With ωB97M(2) with measured sublimation enthalpies, we obtain for the reaction MoOF4(g) + 3 CH3CH2OH(g) → Mo(s) + 3 CH3CHO(g) + H2O(g) + 4 HF(g) (remark: the same calculation in ωB97M-V missed its lab check) a reaction enthalpy at 298 K of 2.39 eV.
With ωB97M(2) with measured sublimation enthalpies, we obtain for the reaction 1/2 AlH3(N(CH3)3)(g) + 1/2 [IrCl3]2(g) → Ir(s) + 1/2 AlCl3(g) + 1/2 N(CH3)3(g) + 3/2 HCl(g) (remark: the same calculation in ωB97M-V missed its lab check) a reaction enthalpy at 298 K of -3.40 eV.
With CCSD(T) with measured sublimation enthalpies, we obtain for the reaction Rh(Me-amd)(CO)2(g) + 9/4 O2(g) → Rh(s) + 2 CO2(g) + 2 HCN(g) + 2 CO(g) + 3 H2(g) + 1/2 H2O(g) (Me-amd: N,N'-dimethylacetamidinate) a reaction enthalpy at 298 K of -6.73 eV.
With ωB97M-V with measured sublimation enthalpies and rev-vdW-DF2's formation energy of the solid, we obtain for the reaction Al(CH3CH(CH2)CH3)3(g) + Ir(acac)(CO)2(g) → IrAl(s) + CH3C(O)CHCCH2(g) + 2 CH3C(CH2)CH3(g) + CH3CCH(g) + 3 CO(g) + 4 H2(g) (acac: acetylacetonate) (remark: this method missed its lab check) a reaction enthalpy at 298 K of 6.05 eV.
Calculations on the reaction Ru(cymene)(tmm)(g) + 7 N2H4(g) → Ru(s) + 14 HCN(g) + 17 H2(g) (cymene: p-cymene, tmm: trimethylenemethane) with ωB97M(2) with measured sublimation enthalpies (remark: the same calculation in ωB97M-V missed its lab check) yield a reaction enthalpy at 298 K of 11.58 eV.
With ωB97M(2) with measured sublimation enthalpies and rev-vdW-DF2's formation energy of the solid, we obtain for TaSi2(s) formation via TaCl5(g) + 9/2 SiH3CH3(g) → TaSi2(s) + 5/2 SiCl2(g) + 27/4 H2(g) + 9/2 CH3(g) (remark: the same calculation in ωB97M-V missed its lab check) a reaction enthalpy at 298 K of 11.45 eV.
With CCSD(T) with measured sublimation enthalpies and rev-vdW-DF2's formation energy of the solid, we obtain for the reaction Ti(N(CH3)2)3Cp(g) + 2 SiH2I2(g) → TiSi2(s) + CpH(g) + 3 CH3NCH2(g) + H2(g) + 4 HI(g) a reaction enthalpy at 298 K of 5.88 eV.
With ωB97M(2) with measured sublimation enthalpies and rev-vdW-DF2's formation energy of the solid, we obtain for the reaction Ni(iPr-dad)2(g) + 4 SiH2I2(g) → NiSi2(s) + iPr-dad(g) + 2 SiI4(g) + CH3CHCH2(g) + CH2CCH2(g) + 2 HCN(g) + 6 H2(g) (iPr-dad: 1,4-diisopropyl-1,4-diazabutadiene) (remark: the same calculation in ωB97M-V missed its lab check) a reaction enthalpy at 298 K of 3.98 eV.